First-principles data

With optB88-vdW on rev-vdW-DF2 geometries, we obtain for an ordered monolayer of the carboxylic acid C7H6O2 (R-COOH → RCOO* + ½ H2, R = phenyl) on clean (110) facet of RuAl (coverage 3.19 molecules nm⁻², 2 per surface cell) (remark: this kind of calculation missed its lab check; r2SCAN+rVV10's magnetism here may be an artefact; such changes were mostly too negative; noisy by about 0.05 eV; a carboxylate has bent over, and binds through its carbon too; a ring has leant over, and binds through its carbons) a coating-induced work function change of -1.09 eV.
With BEEF-vdW on rev-vdW-DF2 geometries, we obtain for an ordered monolayer of the thiol C12H23F3S (R-SH → RS* + ½ H2, R = 12,12,12-trifluorododecyl) on bare Ag(111) (3.97 molecules per nm², 2 per cell) (remark: this kind of calculation missed its lab check; without the metal adatoms that real thiolates bind; such changes were mostly too negative) a coating-induced work function change of 0.63 eV.